Computed values

amorphous SiO2 surface with an OH density of 4.1 nm⁻², reaction O-H* + HfCl4 → O-HfCl3* + HCl at a full inhibitor layer of butanoic acid (bound by nPrCOOH + OH* → C4H7O2* + H2O; 3.4 per nm²), less one molecule per cell,, in-plane cell area 1.45 nm², pressure of the gas 10 Pa by transition-state theory on HSE06-D3(BJ)//r²SCAN+rVV10 (remark: not checked against measurements; an unconfirmed saddle; one patch of a glass that a learned potential made; the slab has a lower form; with estimated vibrations) → activation energy for reaction out of the adsorbed state from the Arrhenius equation at 250 °C 0.57 eV, log10 k_fwd (k_fwd in s⁻¹, adsorbed reactant) at 250 °C 7.6, log10(k_rev/s⁻¹) at 250 °C 12.9, log10 of the reaction probability per surface collision at 250 °C 0.0
amorphous Al2O3 surface with an OH density of 7.2 nm⁻², reaction C2H2N3* + H2 → triazole + H* at a full inhibitor layer of 1,2,4-triazole (bound by triazole + OH* → C2H2N3* + H2O; 2.7 per nm²), in-plane cell area 1.11 nm², pressure of the gas 10 Pa by transition-state theory on HSE06-D3(BJ)//r²SCAN+rVV10 (remark: r2SCAN+rVV10 missed its lab check on layers' densities and losses; one patch of a glass that a learned potential made; the slab has a lower form) → activation energy for reaction out of the adsorbed state from the Arrhenius equation at 250 °C 2.67 eV, log10 k_fwd (k_fwd in s⁻¹, adsorbed reactant) at 250 °C -13.9, log10(k_rev/s⁻¹) at 250 °C 5.8, −k_B d ln k_des/d(1/T) of the gaseous product at 250 °C 0.92 eV, log10 of the desorption rate constant of the gaseous product in s⁻¹ at 250 °C 9.3, log10 of the reaction probability per surface collision at 250 °C -28.3